Computed values

bare monoclinic ZrO2(-111), Zr atom (in C6H18N3Zr; bonded to 3 N, and to 3 O of the surface) of reacted Zr(NMe2)4 (split into C6H18N3Zr (on O and Zr) and C2H6N (on Zr)), coverage 0.75 per nm² by HSE06 ΔSCF on r2SCAN+rVV10 geometries (remark: its lab check passed, but had no case like this; its calibration, in a metal, may not carry over; other products may be lower; less sure for a transition metal in a compound) -> Zr 3d5/2 XPS peak position on a binding-energy scale zeroed at the adsorbate-free surface's vacuum level and calibrated with one measured line 186.18 eV